With r²SCAN+SOC, we obtain for neutral B in an interstitial position in Zr3IrN (space group Cmcm) (30 atoms/cell) a density of states within about 0.4 eV of the Fermi level of 0.544 states/eV per atom. With BEEF-vdW, we obtain for Si substituting for C (next to 3 Hf, 1 Nb and 2 Ta) in Hf3Ta4NbC8 (space group P2/m) (1 in 16) a density of states within about 0.4 eV of the Fermi level of 0.287 states/eV per atom. With HSE06 hybrid DFT, we obtain for the neutral Y vacancy (16-fold site) in Y3Fe7Si2 (space group C2/m) (36 atoms/cell) a density of states within about 0.4 eV of the Fermi level of 0.401 states/eV per atom, a spin polarisation near the Fermi level of -29.89 %, a net spin moment of the cell of 44.57 μB and a largest spin moment on one atom of 2.969 μB. Calculations on In incorporated on the Sn sublattice in SrIrZnSn (space group R3m) (1 in every 8 substituted) with HSE06 hybrid DFT yield a density of states within about 0.4 eV of the Fermi level of 0.368 states/eV per atom. Calculations on Mg6In2Ga (space group P-62m) with vdW-DF-cx (remark: doubtful) yield a density of states within about 0.4 eV of the Fermi level of 0.312 states/eV per atom. Calculations on In5Te2SeS2 (space group C2/m) with BEEF-vdW yield a density of states within about 0.4 eV of the Fermi level of 0.411 states/eV per atom. Calculations on neutral antisite Ti on the Ga sublattice in TiGaAl (space group I4_1/amd) (24 atoms/cell) with DFT-LDA yield a density of states within about 0.4 eV of the Fermi level of 0.540 states/eV per atom. Calculations on Mo substituting for Mn in YMnGe (space group Pnma) (1 in 8) with DFT-LDA yield a density of states within about 0.4 eV of the Fermi level of 0.858 states/eV per atom, a spin polarisation near the Fermi level of -6.67 %, a net spin moment of the cell of 2.148 μB and a largest spin moment on one atom of 2.769 μB.